Calculated properties

Crystal, Case, Functional, Remark, Result
an antiparallel bilayer of GaSe-type InS on ZrSe2 in AbC AccA stacking, "sites lettered from the bottom, anions in capitals, strained to a common lattice", DFT (LDA), not checked against measurements, interlayer spacing between the facing atomic planes 2.855 Å; electrostatic potential step (vacuum above minus below) -14.8 mV; interlayer shear mode of rigid layers 16.0 cm-1; interlayer breathing mode of rigid layers 32.8 cm-1
a bilayer of PtSSe (S-Pt-Se from the bottom) on GaS in AbbA BcA stacking, "sites lettered from the bottom, anions in capitals, strained to a common lattice", optB86b-vdW, not checked against measurements; sensitive to the choice of valence shells, interlayer spacing between the facing atomic planes 2.929 Å